First-principles data

At the PBEsol level, ScAuNAs in R3m (at 3 GPa) shows a density of states at the Fermi energy of 0.555 states/eV per atom and a ⟨vF⟩ of 5.216 10⁵ m/s. According to r2SCAN, As3Mg2PPb2 in R3m, #160 has a density of states at the Fermi energy of 0.053 states/eV per atom. At the PBEsol level, CdMoTa2 in Fm-3m, #225 shows a density of states at the Fermi energy of 0.260 states/eV per atom and a ⟨vF⟩ of 2.462 10⁵ m/s. At the PBE level, Ga2Y in P6/mmm, #191 shows a density of states at the Fermi energy of 0.413 states/eV per atom and a ⟨vF⟩ of 6.379 10⁵ m/s. According to rev-vdW-DF2, PtPdGeSi in Pmn21 has a density of states at the Fermi energy of 0.288 states/eV per atom. At the PBE level, CoMnSb4 in P2/m, #10 shows a density of states at the Fermi energy of 0.420 states/eV per atom, a spin polarisation near the Fermi level of -35.00 % and a maximum atom-resolved spin moment of 2.124 μB. At the vdW-DF-cx+U level, Au2GaGd2P in P-6m2, #187 shows a density of states at the Fermi energy of 0.538 states/eV per atom, a spin polarisation near the Fermi level of 44.68 % and a maximum atom-resolved spin moment of 6.932 μB. According to PW91, Pd2AuAg in C2/m has a density of states at the Fermi energy of 0.570 states/eV per atom and a ⟨vF⟩ of 5.289 10⁵ m/s.